Relaxed structures from a DFT study of an As vacancy near the interface of Al2O3 on Ga-terminated GaAs(001)

They can include metastable forms and reference structures, such as a clean host or a free molecule. Learned potentials proposed many of the starting structures, and made any amorphous part.

A periodic cell (Al56As47Ga56H2O95, charge +1), relaxed in r2SCAN:
256
Lattice="11.3358 0 0 0 11.3358 0 -0.0466 0.1965 31.2178" pbc="T T T"
Ga 8.664 8.673 0.17
Ga 2.571 8.799 0.237
Ga 8.155 2.718 0.266
O 1.722 4.058 0.274
Ga 5.792 5.479 0.331
Ga 0.135 11.231 0.33
Ga 5.257 0.444 0.499
Ga 2.855 2.874 1.001
As 9.812 4.257 1.401
As 1.258 7.125 1.483
As 7.072 7.223 1.512
As 4.093 10.026 1.725
As 9.895 10.03 1.753
As 1.336 1.3 1.948
As 6.96 1.431 1.885
As 4.371 4.411 1.967
Ga 11.209 2.929 3.012
Ga 8.456 5.682 2.951
Ga 2.687 5.805 3.036
Ga 5.612 8.573 3.002
Ga 11.287 8.496 3.059
Ga 8.447 11.351 3.204
Ga 5.697 2.931 3.341
Ga 2.78 11.309 3.331
As 9.834 1.52 4.542
As 1.329 4.31 4.461
As 9.846 7.087 4.465
As 4.169 7.188 4.462
As 6.998 9.927 4.539
As 4.218 1.466 4.644
As 7.148 4.338 4.632
As 1.291 9.894 4.615
Ga 2.737 2.906 5.942
Ga 5.579 5.738 5.876
Ga 11.261 5.698 5.907
Ga 8.465 8.536 5.909
Ga 5.678 0.065 6.012
Ga 11.218 0.064 5.967
Ga 2.768 8.522 5.956
Ga 8.459 2.819 6.086
As 4.209 4.308 7.33
As 1.365 7.099 7.346
As 7.046 7.115 7.339
As 1.334 1.47 7.368
As 9.872 4.309 7.396
As 4.163 10.019 7.364
As 9.811 9.959 7.399
As 7.095 1.317 7.564
Ga 5.354 8.314 8.538
Ga 2.768 5.686 8.748
Ga 11.294 8.547 8.732
Ga 5.647 2.897 8.753
Ga 11.236 2.855 8.79
Ga 8.457 5.719 8.809
Ga 2.726 11.389 8.814
Ga 8.376 11.031 9.164
As 1.324 4.32 10.149
As 9.828 1.423 10.226
As 4.174 1.522 10.154
As 7.014 4.328 10.215
As 4.133 7.143 10.233
As 9.815 7.236 10.163
As 1.313 9.997 10.227
Ga 8.373 8.972 11.263
Ga 11.277 5.806 11.539
Ga 8.438 2.884 11.606
Ga 2.745 2.964 11.589
Ga 5.661 5.824 11.628
Ga 11.298 0.139 11.691
Ga 2.734 8.612 11.653
Ga 5.463 0.307 11.79
As 9.9 4.348 12.907
As 4.165 4.391 12.94
As 7.046 7.44 12.867
As 1.324 7.143 13.039
As 4.243 10.017 13.036
As 9.849 10.002 12.999
As 7.041 1.512 13.129
As 1.396 1.575 13.062
Ga 8.496 5.884 14.137
Ga 2.884 0.203 14.448
Ga 5.488 3.013 14.421
Ga 11.28 3.028 14.443
Ga 2.788 5.735 14.445
Ga 11.283 8.61 14.465
Ga 8.464 11.32 14.508
Ga 5.602 8.617 14.562
As 7.023 4.538 15.51
As 1.569 9.99 15.75
As 9.875 1.532 15.792
As 9.832 7.075 15.799
As 4.024 7.239 15.862
As 4.136 1.677 15.98
As 1.372 4.347 15.95
As 7.097 9.979 16.082
Ga 8.226 2.966 16.858
Ga 0.225 0.222 16.963
Ga 5.629 5.858 17.014
Ga 5.828 0.429 17.219
Ga 0.169 6.006 17.314
Ga 8.214 8.041 17.342
Ga 2.383 2.746 17.604
Ga 2.646 8.619 17.688
O 7.001 1.832 17.84
O 6.67 7.183 17.938
O 0.904 7.709 17.884
H 5.05 4.77 17.977
O 1.298 1.258 18.172
O 8.703 3.745 18.431
O 11.175 10.428 18.408
O 4.316 8.414 18.623
O 4.791 11.267 18.674
Al 11.105 8.723 18.807
O 11.257 5.11 18.909
O 9.431 8.02 18.851
O 2.843 3.908 18.986
O 2.329 10.002 19.198
Al 7.544 2.456 19.471
Al 5.818 7.632 19.531
Al 1.121 11.31 19.549
Al 10.031 3.897 19.66
Al 4.038 9.769 19.78
Al 5.207 0.816 20.105
O 6.386 3.795 20.06
Al 4.386 4.065 20.087
Al 1.385 4.774 20.123
O 4.909 6.067 20.198
O 6.923 0.779 20.285
O 9.141 2.318 20.265
O 0.348 3.188 20.326
O 1.878 6.622 20.274
O 7.339 6.92 20.391
O 6.074 9.327 20.407
Al 8.879 7.701 20.577
O -0.018 8.618 20.582
O 4.351 2.254 20.699
Al 7.237 5.207 20.8
O 10.896 11.297 20.757
O 9.048 4.92 20.852
O 1.858 0.9 20.988
Al 3.463 6.712 21.033
O 3.845 8.46 21.147
O 8.736 9.382 21.102
Al 7.33 10.519 21.186
O 4.283 11.035 21.173
Al 9.734 1.146 21.333
O 3.07 4.669 21.266
Al 0.57 7.09 21.407
O 0.311 5.304 21.647
Al 10.403 9.821 21.587
Al 0.897 2.227 21.654
Al 3.384 1.202 21.827
O 9.889 7.145 22.042
O 8.563 0.263 22.21
Al 5.019 9.287 22.251
Al 9.993 5.266 22.39
O 6.753 5.212 22.515
O 10.764 1.867 22.6
O 2.167 2.743 22.809
O 6.469 10.341 22.826
O 3.544 6.566 22.904
Al 2.972 4.488 23.026
O 1.049 7.691 23.018
O 6.037 7.879 23.024
O 6.669 2.111 23.257
O 9.016 3.859 23.306
Al 5.386 6.193 23.32
O 10.751 9.702 23.319
O 3.984 0.851 23.461
Al 7.225 3.798 23.502
O 4.623 4.378 23.609
O 3.721 9.41 23.601
Al 7.658 0.35 23.747
Al 10.647 7.623 23.828
Al 2.644 7.923 23.798
Al 9.839 2.46 23.994
O 10.633 5.826 24.025
Al 7.141 8.855 24.085
O 1.485 0.693 24.279
Al 5.335 1.618 24.277
Al 0.375 10.672 24.477
Al 3.075 10.897 24.462
Al 1.537 2.572 24.613
O 2.027 4.442 24.557
O 8.246 10.189 24.557
O 8.768 7.807 24.681
O 8.761 1.395 24.835
O 11.156 3.086 24.954
O 1.758 9.691 25.022
O 5.29 6.287 25.075
O 6.421 0.496 25.211
O 6.807 4.21 25.152
Al 4.995 4.456 25.399
Al 10.865 4.804 25.4
O 4.674 2.649 25.517
O 2.322 7.182 25.472
Al 9.472 9.383 25.509
O 11.014 8.171 25.572
O 6.111 8.953 25.618
O 10.602 10.776 25.831
O 3.983 11.393 25.943
Al 2.241 5.459 26.018
Al 1.329 8.461 26.236
O 9.385 5.123 26.334
Al 5.847 7.331 26.343
Al 7.79 1.149 26.418
O 2.026 2.303 26.379
Al 5.643 10.519 26.371
Al 8.958 7.09 26.504
Al 3.703 1.731 26.609
Al 7.596 4.564 26.706
O 3.751 4.862 26.652
O 0.622 5.23 26.741
O 7.333 6.498 26.816
O 7.923 2.779 27.044
O 8.868 8.903 27.102
O 4.611 7.221 27.594
Al 10.537 11.082 27.561
O 6.672 11.488 27.619
O 9.069 0.674 27.809
Al 0.863 2.291 27.778
O 6.055 4.519 27.808
O 2.084 9.005 27.763
O 4.826 9.827 27.849
O 0.7 0.546 28.029
O 10.676 3.153 27.994
O 9.945 6.907 28
Al 10.405 5.164 28.103
O 4.348 1.673 28.227
Al 4.514 5.524 28.269
Al 9.014 2.647 28.435
Al 3.744 8.527 28.396
O 11.003 9.692 28.52
O 8.64 4.503 28.769
Al 9.654 8.536 28.768
Al 4.835 11.306 28.77
Al 1.422 10.343 28.922
O 1.856 2.821 29.135
O 3.059 5.344 29.156
Al 7.691 11.441 29.221
Al 6.961 4.851 29.297
O 3.024 11.275 29.299
Al 3.135 1.703 29.543
O 0.107 5.332 29.592
O 5.701 6.033 29.743
O 8.42 9.823 29.726
Al 1.719 4.554 29.813
O 8.287 1.832 29.885
O 3.517 8.459 30.078
O 6.006 11.434 30.095
H 10.777 0.951 30.428
O 9.783 7.704 30.479
O 1.174 10.123 30.713
O 6.899 4.201 30.931
O 3.929 1.944 31.076
Ga 10.852 6.237 31.144

A periodic cell (Al56As47Ga56H2O95, charge +1), relaxed in r2SCAN:
256
Lattice="11.3358 0 0 0 11.3358 0 -0.0466 0.1965 31.2178" pbc="T T T"
Ga 8.672 8.714 0.168
Ga 2.57 8.841 0.24
Ga 8.159 2.759 0.266
O 1.72 4.099 0.271
Ga 5.795 5.527 0.322
Ga 0.133 11.274 0.317
Ga 5.268 0.5 0.502
Ga 2.866 2.924 0.992
As 9.81 4.315 1.397
As 1.256 7.179 1.496
As 7.064 7.288 1.495
As 4.099 10.079 1.715
As 9.897 10.083 1.751
As 1.338 1.352 1.926
As 6.953 1.507 1.903
As 4.366 4.475 1.961
Ga 8.459 5.771 2.927
Ga 11.229 2.997 2.986
Ga 5.606 8.627 3.006
Ga 2.7 5.877 3.051
Ga 11.295 8.565 3.073
Ga 8.44 0.071 3.193
Ga 2.789 0.04 3.307
Ga 5.699 3.03 3.363
As 9.84 1.593 4.5
As 1.329 4.38 4.457
As 9.84 7.156 4.471
As 4.171 7.259 4.491
As 6.999 9.978 4.534
As 4.208 1.54 4.627
As 7.121 4.518 4.621
As 1.341 9.947 4.615
Ga 11.269 0.147 5.892
Ga 2.745 2.989 5.938
Ga 11.27 5.778 5.908
Ga 8.396 8.533 5.931
Ga 5.604 0.066 5.978
Ga 8.487 3.006 5.955
Ga 5.604 5.918 5.998
Ga 2.815 8.602 6.02
As 1.325 1.546 7.341
As 7.008 1.562 7.336
As 4.205 4.395 7.339
As 9.874 9.973 7.306
As 9.866 4.399 7.389
As 1.357 7.174 7.368
As 4.22 10.031 7.447
As 6.961 7.356 7.539
Ga 8.697 0.336 8.514
Ga 2.752 0.135 8.747
Ga 5.574 2.952 8.789
Ga 11.283 2.971 8.768
Ga 2.821 5.809 8.769
Ga 8.38 5.78 8.771
Ga -0.014 8.629 8.793
Ga 5.689 8.96 9.161
As 1.417 4.337 10.146
As 9.866 7.168 10.148
As 4.229 1.444 10.171
As 9.892 1.508 10.231
As 7.02 4.328 10.213
As 4.213 7.244 10.218
As 1.408 10.003 10.225
Ga 5.699 11.033 11.243
Ga 8.359 2.822 11.636
Ga 2.78 2.871 11.563
Ga 11.314 5.717 11.558
Ga 5.585 5.767 11.588
Ga -0.008 11.401 11.63
Ga 2.769 8.54 11.714
Ga 8.631 8.367 11.83
As 6.939 1.255 12.914
As 4.154 4.312 12.934
As 9.887 4.266 12.9
As 1.385 1.516 13.039
As 4.281 9.998 12.995
As 1.318 7.081 13.063
As 6.943 7.208 13.066
As 9.906 9.985 13.068
Ga 8.5 5.703 14.249
Ga 5.501 2.828 14.295
Ga 2.916 0.144 14.398
Ga 11.273 2.954 14.435
Ga 2.787 5.656 14.449
Ga -0.009 8.546 14.526
Ga 8.391 11.297 14.472
Ga 5.515 8.605 14.62
As 6.976 4.355 15.508
As 9.862 1.453 15.773
As 9.825 7.011 15.818
As 1.612 9.952 15.756
As 1.352 4.288 15.948
As 3.996 7.149 15.898
As 4.134 1.618 15.954
As 7.081 9.928 16.086
Ga 8.23 2.868 16.874
Ga 0.234 0.17 16.953
Ga 5.622 5.759 17.014
Ga 5.817 0.383 17.219
Ga 0.168 5.962 17.319
Ga 8.199 7.985 17.344
Ga 2.376 2.708 17.599
Ga 2.638 8.575 17.703
O 6.997 1.766 17.868
O 6.662 7.103 17.926
O 0.894 7.673 17.887
H 5.059 4.682 18.004
O 1.292 1.22 18.167
O 8.709 3.69 18.427
O 11.174 10.391 18.405
O 4.321 8.389 18.618
O 4.782 11.235 18.679
Al 11.094 8.689 18.807
O 11.253 5.076 18.916
O 9.418 7.989 18.852
O 2.832 3.874 18.982
O 2.325 9.967 19.204
Al 7.538 2.419 19.489
Al 5.81 7.595 19.52
Al 1.117 11.277 19.55
Al 10.026 3.864 19.665
Al 4.04 9.742 19.778
Al 5.203 0.788 20.105
O 6.389 3.767 20.067
Al 4.381 4.04 20.076
Al 1.379 4.746 20.127
O 4.899 6.038 20.187
O 6.916 0.752 20.304
O 9.132 2.298 20.289
O 0.341 3.16 20.335
O 1.873 6.598 20.272
O 7.33 6.896 20.386
O 6.07 9.301 20.404
Al 8.869 7.677 20.581
O -0.025 8.593 20.581
O 4.346 2.228 20.692
O 9.047 4.903 20.848
Al 7.237 5.183 20.8
O 10.89 11.273 20.755
O 1.854 0.873 20.992
Al 3.459 6.686 21.029
O 3.842 8.434 21.145
O 8.731 9.358 21.105
Al 7.325 10.493 21.192
O 4.279 11.009 21.175
Al 9.734 1.121 21.344
O 3.067 4.646 21.261
Al 0.567 7.069 21.408
O 0.308 5.284 21.65
Al 10.398 9.797 21.588
Al 0.896 2.201 21.661
Al 3.383 1.177 21.824
O 9.882 7.126 22.044
O 8.562 0.238 22.217
Al 5.012 9.267 22.248
Al 9.989 5.252 22.391
O 6.754 5.199 22.515
O 10.764 1.84 22.611
O 2.164 2.731 22.811
O 6.463 10.321 22.83
O 3.538 6.546 22.901
Al 2.971 4.475 23.023
O 1.044 7.676 23.017
O 6.034 7.865 23.026
O 6.668 2.1 23.257
O 9.016 3.846 23.305
Al 5.385 6.179 23.319
O 10.748 9.689 23.321
O 3.983 0.836 23.459
Al 7.224 3.787 23.502
O 4.623 4.367 23.605
O 3.714 9.395 23.598
Al 7.656 0.344 23.752
Al 10.642 7.613 23.832
Al 2.64 7.908 23.794
Al 9.84 2.451 23.999
O 10.63 5.816 24.026
Al 7.133 8.854 24.083
O 1.485 0.687 24.281
Al 5.331 1.609 24.275
Al 0.373 10.668 24.475
Al 3.073 10.886 24.463
Al 1.536 2.567 24.614
O 2.029 4.435 24.556
O 8.241 10.185 24.561
O 8.768 7.805 24.683
O 8.755 1.393 24.84
O 11.154 3.082 24.959
O 1.754 9.687 25.022
O 5.284 6.28 25.073
O 6.418 0.493 25.215
O 6.804 4.205 25.151
Al 4.99 4.449 25.396
Al 10.861 4.8 25.405
O 4.668 2.642 25.512
O 2.319 7.178 25.471
Al 9.471 9.383 25.508
O 11.012 8.168 25.576
O 6.103 8.954 25.618
O 10.599 10.779 25.828
O 3.98 11.388 25.945
Al 2.24 5.455 26.016
Al 1.329 8.46 26.238
O 9.382 5.129 26.337
Al 5.839 7.332 26.337
Al 7.786 1.157 26.422
O 2.024 2.305 26.38
Al 5.643 10.52 26.378
Al 8.954 7.095 26.506
Al 3.699 1.726 26.607
Al 7.591 4.57 26.703
O 3.75 4.86 26.652
O 0.621 5.231 26.741
O 7.327 6.502 26.812
O 7.923 2.788 27.046
O 8.864 8.91 27.102
O 4.601 7.231 27.586
Al 10.536 11.093 27.557
O 6.672 11.499 27.624
O 9.07 0.688 27.813
Al 0.863 2.304 27.78
O 6.054 4.527 27.811
O 2.086 9.016 27.762
O 4.831 9.836 27.863
O 0.699 0.558 28.027
O 10.675 3.167 27.998
O 9.938 6.916 28.003
Al 10.401 5.175 28.108
O 4.349 1.684 28.222
Al 4.513 5.534 28.264
Al 9.014 2.662 28.437
Al 3.744 8.537 28.401
O 11.005 9.702 28.513
O 8.641 4.516 28.772
Al 9.654 8.55 28.765
Al 4.84 11.321 28.777
Al 1.424 10.359 28.918
O 1.854 2.839 29.136
O 3.062 5.36 29.154
Al 7.694 11.465 29.224
Al 6.962 4.876 29.294
O 3.027 11.295 29.304
Al 3.138 1.725 29.54
O 0.108 5.358 29.59
O 5.705 6.064 29.731
O 8.425 9.851 29.724
Al 1.717 4.577 29.808
O 8.287 1.857 29.892
O 3.508 8.478 30.083
O 6.011 11.467 30.102
H 10.775 0.987 30.411
O 9.788 7.736 30.48
O 1.168 10.157 30.71
O 6.9 4.24 30.933
O 3.938 1.991 31.067
Ga 10.862 6.274 31.142

A periodic cell (Al56As47Ga56H2O95, charge +2, net moment 1 μB), relaxed in r2SCAN:
256
Lattice="11.3358 0 0 0 11.3358 0 -0.0466 0.1965 31.2178" pbc="T T T"
Ga 8.154 2.743 0.246
Ga 8.66 8.698 0.15
Ga 2.571 8.817 0.221
O 1.706 4.076 0.278
Ga 5.785 5.507 0.304
Ga 0.132 11.251 0.301
Ga 5.263 0.468 0.484
Ga 2.858 2.896 0.981
As 9.811 4.29 1.376
As 1.255 7.15 1.469
As 7.06 7.262 1.48
As 4.093 10.052 1.703
As 9.894 10.057 1.733
As 1.331 1.325 1.918
As 6.959 1.465 1.873
As 4.364 4.445 1.943
Ga 8.457 5.74 2.891
Ga 11.221 2.972 2.966
Ga 2.683 5.835 3.014
Ga 11.287 8.529 3.031
Ga 5.599 8.594 2.974
Ga 8.452 0.051 3.17
Ga 5.694 2.97 3.311
Ga 2.78 11.343 3.288
As 1.325 4.345 4.444
As 9.846 7.118 4.439
As 9.847 1.563 4.498
As 4.157 7.22 4.452
As 6.997 9.954 4.498
As 4.201 1.506 4.607
As 7.132 4.431 4.561
As 1.31 9.919 4.581
Ga 5.639 0.063 5.934
Ga 11.262 0.114 5.894
Ga 2.732 2.943 5.92
Ga 11.267 5.744 5.886
Ga 5.571 5.785 5.866
Ga 8.431 8.54 5.859
Ga 8.487 2.96 5.953
Ga 2.767 8.556 5.95
As 4.188 4.356 7.317
As 7.039 7.151 7.344
As 9.854 9.959 7.31
As 1.341 1.497 7.352
As 7.013 1.523 7.353
As 9.883 4.351 7.378
As 1.344 7.148 7.353
As 4.175 10.038 7.359
Ga 8.644 0.26 8.592
Ga 5.38 8.369 8.58
Ga 2.765 5.736 8.743
Ga 2.746 0.087 8.794
Ga 11.278 2.919 8.767
Ga 5.593 2.953 8.764
Ga 8.432 5.723 8.789
Ga 11.298 8.598 8.771
As 4.21 1.491 10.164
As 9.874 1.494 10.247
As 1.368 4.327 10.156
As 7.015 4.326 10.213
As 4.148 7.159 10.243
As 9.832 7.198 10.156
As 1.359 10 10.226
Ga 2.758 2.912 11.583
Ga 8.402 2.883 11.641
Ga 5.618 5.765 11.624
Ga 11.302 5.771 11.556
Ga 11.312 0.087 11.667
Ga 5.581 0.15 11.679
Ga 8.525 8.525 11.724
Ga 2.751 8.596 11.692
As 9.906 4.318 12.917
As 4.148 4.343 12.952
As 6.952 7.262 13.049
As 4.262 10.004 13.045
As 1.385 1.539 13.053
As 7.026 1.458 13.112
As 1.327 7.123 13.056
As 9.886 10.002 13.072
Ga 8.507 5.768 14.241
Ga 2.893 0.178 14.445
Ga 5.483 2.955 14.416
Ga 11.284 2.992 14.453
Ga 2.784 5.699 14.462
Ga -0.016 8.58 14.527
Ga 8.436 11.311 14.542
Ga 5.54 8.612 14.651
As 7 4.454 15.559
As 9.882 1.5 15.805
As 9.834 7.046 15.824
As 1.599 9.971 15.776
As 3.99 7.189 15.911
As 4.129 1.648 15.987
As 1.364 4.318 15.96
As 7.088 9.953 16.111
Ga 8.234 2.913 16.89
Ga 0.236 0.197 16.977
Ga 5.617 5.817 17.047
Ga 5.822 0.412 17.243
Ga 0.171 5.986 17.333
Ga 8.207 8.005 17.367
Ga 2.377 2.725 17.625
Ga 2.632 8.603 17.739
O 7.005 1.795 17.865
O 6.658 7.152 17.945
O 0.892 7.697 17.894
H 5.042 4.721 18
O 1.298 1.237 18.183
O 8.709 3.724 18.441
O 11.174 10.409 18.414
O 4.317 8.409 18.626
O 4.779 11.263 18.69
Al 11.092 8.708 18.822
O 11.257 5.094 18.92
O 9.421 8 18.862
O 2.84 3.894 18.991
O 2.327 9.983 19.215
Al 7.538 2.434 19.5
Al 5.81 7.619 19.547
Al 1.116 11.291 19.571
Al 10.03 3.881 19.675
Al 4.047 9.761 19.795
Al 5.199 0.809 20.125
O 6.386 3.782 20.068
Al 4.383 4.054 20.098
Al 1.382 4.764 20.139
O 4.899 6.053 20.197
O 6.915 0.77 20.303
O 9.138 2.307 20.283
O 0.346 3.175 20.336
O 1.874 6.617 20.278
O 7.331 6.908 20.397
O 6.072 9.322 20.4
Al 8.871 7.685 20.595
O -0.025 8.608 20.591
O 4.344 2.248 20.711
Al 7.238 5.194 20.807
O 10.892 11.282 20.762
O 9.048 4.914 20.856
O 1.853 0.888 20.998
Al 3.458 6.7 21.041
O 8.73 9.367 21.109
O 3.854 8.446 21.151
Al 7.326 10.506 21.194
O 4.276 11.026 21.186
Al 9.735 1.133 21.345
O 3.061 4.661 21.27
Al 0.567 7.082 21.417
Al 10.393 9.81 21.6
Al 0.895 2.216 21.665
O 0.309 5.295 21.653
Al 3.375 1.197 21.843
O 9.886 7.134 22.05
O 8.564 0.246 22.215
Al 5.014 9.277 22.268
Al 9.991 5.258 22.399
O 6.753 5.204 22.519
O 10.765 1.853 22.611
O 2.171 2.733 22.813
O 6.465 10.331 22.831
O 3.54 6.557 22.909
Al 2.97 4.483 23.031
O 1.047 7.684 23.024
O 6.037 7.871 23.028
O 6.671 2.103 23.255
O 9.018 3.852 23.309
Al 5.386 6.184 23.325
O 10.748 9.693 23.329
O 3.984 0.842 23.47
Al 7.227 3.79 23.502
O 4.622 4.373 23.609
O 3.717 9.401 23.608
Al 7.657 0.344 23.752
Al 10.646 7.617 23.838
Al 2.641 7.915 23.806
Al 9.84 2.455 24.002
O 10.635 5.82 24.03
Al 7.143 8.848 24.088
O 1.487 0.688 24.283
Al 5.336 1.615 24.276
Al 0.375 10.669 24.48
Al 3.074 10.89 24.471
Al 1.538 2.566 24.618
O 2.025 4.436 24.559
O 8.243 10.185 24.559
O 8.77 7.804 24.682
O 8.757 1.393 24.839
O 11.157 3.08 24.961
O 1.755 9.687 25.028
O 6.805 4.205 25.149
O 5.288 6.281 25.078
O 6.42 0.493 25.213
Al 4.993 4.45 25.4
Al 10.868 4.798 25.404
O 4.675 2.645 25.515
O 2.32 7.178 25.477
Al 9.474 9.384 25.509
O 11.012 8.167 25.581
O 6.11 8.949 25.618
O 10.599 10.779 25.831
Al 2.242 5.456 26.018
O 3.983 11.388 25.952
Al 1.328 8.458 26.242
O 9.387 5.123 26.336
Al 5.846 7.329 26.343
Al 7.786 1.156 26.419
O 2.029 2.304 26.382
Al 5.645 10.515 26.37
Al 8.96 7.091 26.503
Al 3.705 1.729 26.608
Al 7.596 4.567 26.697
O 3.749 4.857 26.657
O 0.624 5.228 26.745
O 7.334 6.497 26.814
O 7.928 2.786 27.045
O 8.866 8.906 27.101
O 4.603 7.221 27.588
Al 10.537 11.089 27.558
O 6.668 11.497 27.621
O 9.067 0.68 27.813
Al 0.867 2.297 27.779
O 6.06 4.522 27.807
O 2.089 9.008 27.767
O 4.837 9.826 27.856
O 0.702 0.551 28.027
O 10.681 3.159 27.996
O 9.946 6.91 28
Al 10.41 5.168 28.098
O 4.354 1.682 28.224
Al 4.519 5.524 28.263
Al 9.019 2.658 28.433
Al 3.751 8.531 28.397
O 11.006 9.698 28.514
O 8.652 4.509 28.78
Al 9.658 8.542 28.755
Al 4.849 11.316 28.761
Al 1.428 10.353 28.909
O 1.854 2.824 29.142
O 3.091 5.326 29.187
Al 7.698 11.455 29.212
Al 6.973 4.872 29.286
O 3.034 11.281 29.298
Al 3.142 1.71 29.534
O 0.12 5.35 29.583
O 5.723 6.067 29.724
O 8.423 9.839 29.718
Al 1.724 4.559 29.813
O 8.291 1.846 29.886
O 3.525 8.453 30.082
O 6.014 11.449 30.094
H 10.769 0.969 30.406
O 9.784 7.722 30.475
O 1.174 10.14 30.703
O 6.894 4.225 30.925
O 3.934 1.964 31.069
Ga 10.857 6.259 31.121
